Computed values

hexagonal La2O3 (P-3m1, trigonal), H–Y complex (H_i–Y_La), charge 0, spin 1/2, about Cs symmetry, nucleus: Y with 7 O at 2.24 to 2.74 Å, part of the defect, 4.8 Å from the atom with the most spin; DD-PBE0 on HSE06 geometries (remark: this charge is never the stable one; the isotropic part lacks core polarization); isotropic HFCC of ⁸⁹Y -3.41 MHz; A_dip(⁸⁹Y) (A∥ = A_iso + 2A_dip) -0.42 MHz
a 3-atom Ru cluster on bare GaN(10-10), lowest form found, unreacted with the surface; r2SCAN+rVV10 (remark: this method missed its lab check; the intact adatom is only metastable; the flat form isn't level); energy gain per atom on clustering of isolated adatoms (positive if clustering is favorable) 1.16 eV; E_detach (one atom to an isolated adatom) 1.30 eV